* Si2N2O, recoiling O atom, sinoite structure, axes c < b < a, bonded to 2 Si, 200-atom cell at 0 K, kicked along [-0.18 0.26 1], 61° from pointing at a bonded neighbour, on a line that passes 1.3 Å from the N atom 2.5 Å ahead, one trajectory after a recoil of 18.8 eV: HSE06 on r2SCAN geometries (remark: not checked against measurements) trajectory's peak potential energy above that of the defect-free crystal 16.26 eV
* lanthanum- and potassium-codoped perovskite CaTiO$_3$, 1 La and 1 K for Ca per 8 formula units, lowest arrangement found, stress-free, space group R3: HSE06 on r2SCAN+rVV10 geometries (remark: not checked against measurements) theoretical E$_{gap}$ 4.2 eV